BaPtSn (space group P2_13, cubic) / SG4 / cell volume per atom 30 Å3/atom
Pb5SnS5Se (space group Pm, monoclinic), uniaxially strained by +2% along [100] / r2SCAN / cell volume per atom 27 Å3/atom